Calculated properties

When CaCu2Ge2 [I4/mmm, tetragonal] (r2SCAN lattice parameters and atomic positions) is calculated with r2SCAN + Boltzmann transport with a constant mean free path (remark: not checked against measurements), the orbital contribution to the transverse MR ratio (3-axis avg., B·λ = 100 T·nm) is 0.62 %, the orbital contribution to the transverse MR ratio (3-axis avg., B·λ = 1000 T·nm) is 21 %, the longitudinal orbital MR ratio [ρ(B) − ρ(0)]/ρ(0) at Bℓ = 100 T nm, three-axis mean is 0.21 % and the longitudinal orbital MR ratio [ρ(B) − ρ(0)]/ρ(0) at Bℓ = 1000 T nm, three-axis mean is 8.1 %.
When an O atom (bonded to 3 In and 1 Ga; 2.93 Å from the defect) at an O vacancy (charge 0; the missing O was bonded to 2 In and 1 Ga; nearest metals Ga at 1.6 Å, In at 1.9 Å, In at 2.6 Å, In at 3.5 Å and In at 3.7 Å) in non-crystalline In–Ga–Zn oxide with [In]:[Ga]:[Zn] = 3:1:1 is calculated with HSE06 on r2SCAN geometries (remark: such values missed their lab check; a learned potential made the glass; it may ionize in a larger cell), the ¹⁷O C_Q is -2.40 MHz.
When SiMe3(NEt2) adsorbed on hydroxylated anatase TiO2(001), with 4.7 terminal OH per nm² (adsorbed as the whole molecule, 0.78 per square nanometre) is calculated with HSE06-D3//r2SCAN+rVV10 (remark: not checked against measurements; the real surface's reconstruction is left out; at best metastable, as a reacted form is lower in r2SCAN+rVV10), the binding energy to the surface (negative if bound) is -0.91 eV.
When the dipolar dissociation (DD) channel e⁻ + B(NH2)3 → [NH2]⁻ + [B(NH2)2]⁺ + e⁻ (gas phase) is calculated with CCSD(T)//ωB97X-D3(BJ) (remark: not checked against measurements), the thermochemical threshold at 0 K is 10.44 eV.
We ran HSE06 ΔSCF on r2SCAN+rVV10 geometries on a surface Al atom (bonded to 6 O; 0.7 Å below the adsorbate-free surface's top heavy atom) beside reacted SiCl4 (split into Cl3Si (on Al and O) and Cl (on Al)) on bare alpha-Al2O3 (0001) (surface concentration Γ = 0.73 nm⁻²) (remark: its lab check passed, but had no case like this; its calibration, in a metal, may not carry over; other products may be lower) and found that its Al 2p3/2 core-level binding energy (CLBE, from the surface's pre-adsorption vacuum level, aligned to one measured peak) is 78.76 eV.
When the reaction ZnHI(g) + e⁻ → ZnI⁺(g) + H⁻(g) + e⁻ is calculated with CCSD(T)//ωB97X-D3(BJ) (remark: not checked against measurements), the thermochemical threshold at 0 K is 10.80 eV.
We ran r2SCAN on HSE06 geometries on As on Si's site next to P on Si's site in alpha-quartz SiO2 [P3221] (charge +1, spin 1/2, about C1 symmetry, nucleus: Si with 4 O at 1.60 to 1.64 Å, 3.19 Å from the atom with the most spin) (remark: this charge is never the stable one; the isotropic part lacks core polarization) and found that its ²⁹Si isotropic hyperfine coupling constant is -25.8 MHz and its axial spin-dipolar term b of the ²⁹Si A-tensor (A∥ = a_iso + 2b) is -1.86 MHz.
When a free-standing (-101) film of 10 cation layers cut from monoclinic (P21/c) HfO2 (bare) is calculated with PBEsol on r2SCAN+rVV10 geometries (remark: not checked against measurements), the surface energy σ (mean of both faces) is 1.50 J m⁻², the energy difference E − Em (m: bulk monoclinic P21/c phase) is 323.7 meV per cation and the magnitude of the vacuum-level offset between the two faces is 0.01 eV.